Calculated properties

r2SCAN gives a neutral Ge_C center (next to 1 C) in C3 Ge1 Si8 (Pmm2) (24-atom supercell) (remark: doubtful: the result may have an error that comes from the set-up or the analysis) an average outward breathing displacement of the defect's nearest neighbours of 0.302 Å. rVV10 predicts that a neutral Pt interstitial in ZrPt5As (P4/mmm) (28-atom cell, from the pure elements) (remark: doubtful: it includes the strain energy of another functional's geometry) has a defect formation energy of 3.15 eV. PBEsol predicts that Al1 Ir1 Ni1 Zr1 (F-43m) has a volume of 14.9 Å3/atom. r2SCAN predicts that a neutral C interstitial in Hf2TiGe2 (P4/mbm) (30-atom cell) has a DOS near EF (about ±0.4 eV) of 0.583 states/eV per atom.